DFT results

## 2H-moly disulfide [P63/mmc, hexagonal], pair made of a substitutional fluorine impurity at the sulfur site and a substitutional rhenium impurity at the molybdenum site, 2H polytype, at the measured lattice, charge 0, atom: Mo with 1 F at 2.14 Å and 5 S at 2.39 to 2.41 Å, 2.1 Å from the defect
PBEsol ΔSCF on r2SCAN geometries results
remark: such values missed their lab check, which had only other elements
Mo 3d core-level shift relative to the perfect crystal: 0.21 eV